Simulation summary

- Ta3Ru3AgAl [Pmm2]: r²SCAN ρ_calc 12.97 g/cc, average nearest-neighbor distance ⟨dNN⟩ 2.514 Å, lattice parameter a 5.055 Å, lattice parameter b 5.058 Å, c-axis length 4.911 Å, d_avg (Ta site to first-shell neighbours) 2.831 Å
- CSe2 [P6_3/mmc]: r2SCAN+rVV10 ρ_calc 5.692 g/cc, average nearest-neighbor distance ⟨dNN⟩ 2.304 Å, lattice parameter a 3.007 Å, c-axis length 12.66 Å, shortest interatomic distance involving C 2.304 Å
- MgAg2SiS2Se2 [C2]: GGA-PBEsol ρ_calc 4.479 g/cc, average nearest-neighbor distance ⟨dNN⟩ 2.308 Å, lattice parameter a 12.78 Å, lattice parameter b 5.609 Å, c-axis length 5.628 Å, conventional unit cell angle β 115.7 degrees
- Pt3Al [Pm-3m], under biaxial strain of -1.6% in the (110) plane: r²SCAN ρ_calc 17.54 g/cc, average nearest-neighbor distance ⟨dNN⟩ 2.707 Å, shortest Pt–X distance (X in the first shell) 2.707 Å, longest Pt bond length in the first coordination shell 2.795 Å, strain component in the direction normal to (110) 1.599 %; vs experiment: unstrained Pt3Al (phase not stated): density = 17.453 g/cm³ (X-ray)
- FeCo9Zn2 [P4/mmm]: GGA-PBEsol ρ_calc 9.102 g/cc, average nearest-neighbor distance ⟨dNN⟩ 2.477 Å, lattice parameter a 3.532 Å, c-axis length 10.48 Å, ⟨d⟩ from the Co site to its 12 NNs 2.489 Å
- MgAg2SnTe3Se [Ama2]: r²SCAN ρ_calc 5.328 g/cc, average nearest-neighbor distance ⟨dNN⟩ 2.687 Å, lattice parameter a 8.989 Å, lattice parameter b 8.862 Å, c-axis length 12.84 Å
- HfTa2Fe3 [P4/mmm]: GGA-PBEsol ρ_calc 13.82 g/cc, average nearest-neighbor distance ⟨dNN⟩ 2.619 Å, lattice parameter a 3.044 Å, c-axis length 9.180 Å, ⟨d⟩ from the Hf site to its 8 NNs 2.697 Å
- K4PdP2 [R-3m]: r²SCAN ρ_calc 2.275 g/cc, average nearest-neighbor distance ⟨dNN⟩ 2.883 Å, lattice parameter a 5.536 Å, c-axis length 26.79 Å, ⟨d⟩ from the Pd site to its 2 NNs 2.247 Å
- YSc2P3 [I4/mmm]: GGA-PBEsol ρ_calc 3.857 g/cc, average nearest-neighbor distance ⟨dNN⟩ 2.634 Å, lattice parameter a 3.813 Å, c-axis length 16.09 Å, ⟨d⟩ from the P site to its 6 NNs 2.692 Å
- Ca2RuSbO6 [C2/m]: r²SCAN ρ_calc 5.505 g/cc, average nearest-neighbor distance ⟨dNN⟩ 2.053 Å, lattice parameter a 9.640 Å, lattice parameter b 5.495 Å, c-axis length 5.542 Å, conventional unit cell angle β 124.9 degrees
- Ag2UF6 [P-62m]: GGA-PBEsol ρ_calc 7.670 g/cc, average nearest-neighbor distance ⟨dNN⟩ 2.320 Å, lattice parameter a 6.212 Å, c-axis length 3.678 Å, ⟨d⟩ from the Ag site to its 6 NNs 2.565 Å
- SrPt2As [I-42d]: r²SCAN ρ_calc 8.693 g/cc, average nearest-neighbor distance ⟨dNN⟩ 2.642 Å, lattice parameter a 5.108 Å, c-axis length 16.18 Å, ⟨d⟩ from the Sr site to its 12 NNs 3.539 Å
- Fe3Co4Si [I4/mmm]: r²SCAN ρ_calc 7.982 g/cc, average nearest-neighbor distance ⟨dNN⟩ 2.433 Å, lattice parameter a 5.623 Å, c-axis length 11.35 Å
- Sr2Nb3O8 [C2/m]: r²SCAN ρ_calc 5.186 g/cc, average nearest-neighbor distance ⟨dNN⟩ 2.076 Å, lattice parameter a 12.31 Å, lattice parameter b 6.172 Å, c-axis length 5.275 Å, conventional unit cell angle β 111.7 degrees
- Ti2Nb5 [R-3m]: r²SCAN ρ_calc 7.504 g/cc, average nearest-neighbor distance ⟨dNN⟩ 2.802 Å, lattice parameter a 4.650 Å, c-axis length 19.86 Å, d_avg (Nb site to first-shell neighbours) 2.982 Å
- Ca4CdSn2 [R-3m]: r²SCAN ρ_calc 3.847 g/cc, average nearest-neighbor distance ⟨dNN⟩ 3.271 Å, lattice parameter a 5.385 Å, c-axis length 26.31 Å, ⟨d⟩ from the Cd site to its 8 NNs 3.302 Å
- CsIBr6 [R-3]: HSE ρ_calc 3.840 g/cc, average nearest-neighbor distance ⟨dNN⟩ 2.798 Å, lattice parameter a 10.86 Å, c-axis length 9.386 Å, d_avg (Br site to first-shell neighbours) 2.655 Å
- Pd7Ge [Fm-3m], under biaxial strain of +2.4% in the (001) plane: r²SCAN ρ_calc 11.31 g/cc, average nearest-neighbor distance ⟨dNN⟩ 2.742 Å, shortest Ge–X distance (X in the first shell) 2.742 Å, longest Ge bond length in the first coordination shell 2.827 Å, strain component in the direction normal to (001) -3.859 %
- LiScSeTe [R3m]: GGA-PBEsol ρ_calc 3.784 g/cc, average nearest-neighbor distance ⟨dNN⟩ 2.630 Å, lattice parameter a 4.438 Å, ⟨d⟩ from the Li site to its 4 NNs 2.659 Å
- TaNb2W3Al2 [C2]: r²SCAN ρ_calc 12.36 g/cc, average nearest-neighbor distance ⟨dNN⟩ 2.605 Å, lattice parameter a 7.153 Å, lattice parameter b 7.173 Å, c-axis length 5.093 Å, conventional unit cell angle β 90.34 degrees
- C6H10N22O4 [P-1], at 1.5 gigapascals: r2SCAN+D3(BJ) ρ_calc 2.004 g/cc, average nearest-neighbor distance ⟨dNN⟩ 1.194 Å, shortest C–X distance (X in the first shell) 1.301 Å, longest C bond length in the first coordination shell 1.429 Å, relative volume variation -9.412 %
- Cr6C5 [C2/m]: GGA-PBEsol ρ_calc 6.283 g/cc, average nearest-neighbor distance ⟨dNN⟩ 1.886 Å, lattice parameter a 4.948 Å, lattice parameter b 8.589 Å, c-axis length 4.912 Å, conventional unit cell angle β 109.6 degrees
- Sr6SSe3Te2 [C2/m]: HSE ρ_calc 4.467 g/cc, average nearest-neighbor distance ⟨dNN⟩ 3.132 Å, lattice parameter a 19.68 Å, lattice parameter b 4.505 Å, c-axis length 9.047 Å, conventional unit cell angle β 103.3 degrees
- ordered HfS0.5Se1.5 [Fmm2]: r2SCAN+D3(BJ) ρ_calc 8.829 g/cc, average nearest-neighbor distance ⟨dNN⟩ 2.652 Å, lattice parameter a 6.169 Å, lattice parameter b 8.263 Å, c-axis length 9.239 Å, ⟨d⟩ from the Hf site to its 4 NNs 2.686 Å